formula & system & method & remark & zero-point energy [eV] \\
\hline
gaseous SiH2(nPr) & name: dihydrido(propyl)silicon & ωB97X-D3(BJ) & - & 2.991 \\
gaseous H2S⁺ & doublet, cation of: hydrogen sulfide & ωB97X-D3(BJ) & - & 0.402 \\
gaseous Sb(SiMe3)3⁻ & doublet, anion of: tris(trimethylsilyl)antimony & ωB97X-D3(BJ) & the ion is at best metastable & 9.093 \\
gaseous As(CF3)3 & name: tris(trifluoromethyl)arsine & ωB97X-D3(BJ) & - & 1.185 \\